Formula  Symmetry  System  measured  Functional  Theoretical lowest direct band-gap energy E_dir [eV]
RbLiCrO₄  P6₃, hexagonal  -  -  B1WC  4.467
fcc argon  Fm-3m, cubic  at 3 gigapascals  Ar (solid, Fm-3m) at ambient pressure: band gap = 14.17 eV (Wannier exciton series limit, exciton absorption spectra)  sX-LDA  10.08